When the neutral Mo_{Zr} defect (site 2 of 2) in ZrMoN2 [#148] (48 atoms per supercell, pure elements as reference) is calculated with DFT (r2SCAN) (remark: doubtful: it includes the strain energy of another functional's geometry), the energy of formation is 2.01 eV.

We ran TASK on the neutral Te_{Cr} defect (next to 2 Se and 4 Te) in Cr5Te6Se2 [#12] (26-atom supercell) and found that its density of states within about 0.4 eV of the Fermi energy is 0.270 states/eV per atom, its spin polarisation near the Fermi level is 64.45 %, its total magnetization of the cell is 26.23 μ_B and its maximum site-projected spin moment is 3.639 μ_B.

We ran DFT (r2SCAN) on TaV5C4 [#12] and found that its ΔHf is -0.58 eV atom⁻¹.

We ran MACE-MPA-0 (machine-learned potential) on Ta3NbCo8Al4 [#221] and found that its Voigt–Reuss–Hill shear modulus is 69.91 GPa, its Young's modulus E in the Hill approximation is 190.6 GPa, its ω_max(Γ) of the simulation cell is 336.1 cm-1, its enthalpy of mixing ΔH_mix from the Fm-3m end members NbCo2Al and TaCo2Al is -1.101 meV/atom, its νH is 0.363 and its polycrystalline longitudinal sound velocity is 5.771 km s⁻¹.